Simulation summary

When gaseous ReMe⁻ (sextet, anion of: methylrhenium) is calculated with r2SCAN-D4//ωB97X-D3(BJ) (remark: the quartet is spin-contaminated, so the true gap may differ much), the electronic energy of the quartet relative to the sextet is 0.30 eV.